- 4H-silicon carbide in P6₃mc, No. 186, Os atom occupying a Si lattice site, 4H polytype, charge -1, spin 1/2, on the hexagonal site of Si, about Cs symmetry, nucleus: Si with 4 C at 1.87 to 1.90 Å, 3.09 Å from the atom with the most spin: DD-PBE0 on HSE06 geometries site spin magnetisation (Voronoi-cell integration) 0.035 electrons
- monoclinic hafnia in P2₁/c, No. 14, vanadium atom occupying a Hf lattice site, charge -1, spin 1, about C1 symmetry, nucleus: V with 7 O at 2.02 to 2.30 Å, part of the defect and with the most spin: PBEsol on HSE06 geometries site spin magnetisation (Voronoi-cell integration) 1.832 electrons